{"formula": "amorphous InGaZnO4 of low density (4.75 g/cm³)", "case": "O atom (bonded to 1 Ga and 2 Zn at 1.85 to 2.01 Å), defect-free, quenched sample 8", "xc": "HSE06 on r²SCAN geometries", "remark": "such values missed their lab check; a learned potential made the glass", "¹⁷O quadrupole coupling constant (C_Q) [MHz]": 5.17}
{"formula": "amorphous In-Ga-Zn oxide (In:Ga:Zn = 2:1:1)", "case": "O atom (bonded to 1 Ga and 2 Zn; 3.41 Å from the defect) at an O vacancy (charge 0; the missing O was bonded to 1 In and 2 Ga; nearest metals In at 1.5 Å, Ga at 1.7 Å, Ga at 2.8 Å, Zn at 3.2 Å and Zn at 3.3 Å)", "xc": "HSE06 on r²SCAN geometries", "remark": "such values missed their lab check; a learned potential made the glass", "¹⁷O quadrupole coupling constant (C_Q) [MHz]": 4.92}